{"compound": "PuLa2Ba3Te6", "space_group": "C2/m", "method": "r2SCAN+rVV10", "formation energy from the elements [eV per atom]": -1.88}
{"compound": "Sn6In2Mg", "space_group": "C2/m", "method": "r2SCAN meta-GGA", "formation energy from the elements [eV per atom]": 0.02}
{"compound": "Zr4Nb2C3Bi3", "space_group": "C2/c", "method": "r2SCAN meta-GGA", "formation energy from the elements [eV per atom]": -0.61}
{"compound": "Bi2PtTi6", "space_group": "P-62m", "method": "r2SCAN meta-GGA", "formation energy from the elements [eV per atom]": -0.38}